Calculated properties

| formula | symmetry | system | functional | remark | result | observed |
|---|---|---|---|---|---|---|
| GaAlAu2Ti2 | #115 | - | MS1 | - | atomic volume 18 Å^3/atom | - |
| Zn2CdMg4STe6 | Cm | - | PET-MAD-S 1.6 (machine-learned potential) | - | atomic volume 31 Å^3/atom | - |
| 4H-Ge | #194 | - | MACE-MPA-0 (machine-learned potential) | without LO-TO splitting | highest phonon wavenumber at q = 0 (without LO–TO splitting) 275 cm^-1 | Ge (diamond, Fd-3m): highest zone-centre phonon = 300.7 cm⁻¹ (single crystal, 298 K, Raman scattering) |
| ordered Ga0.5Al0.5Bi | #25 | +3% biaxial strain in the (001) plane | BEEF-vdW | doubtful | energy relative to the unstrained structure 9.358 meV per atom | - |
| Co3PdSiGe3 | #8 | -2.4% biaxial strain in the (100) plane | MACE-MPA-0 (machine-learned potential) | - | energy relative to the unstrained structure 10.29 meV per atom; mean in-plane normal stress in the tension-positive convention -5.111 GPa | - |
| InGaBi2 | P-4m2 | - | SevenNet-l3i5 (machine-learned potential) | - | bulk elastic modulus 38 GPa | - |
| GaSr3 | #123 | - | MS-B86bl | - | heat of formation -0.2 eV per atom | - |
| MnAuO2 | #166 | - | BLYP | - | theoretical band gap Eg 0.0 eV | - |